First-principles data

- TiMo2, (110) thin film, t ≈ 11 Å, outermost Ti atoms replaced with Nb: DFT-PBEsol (remark: doubtful) density of states within about 0.2 eV of the Fermi energy 0.793 states/eV per atom
- Ni9HfTi8 (space group P31m, No. 157): DFT-r2SCAN ΔH_f -0.36 eV/atom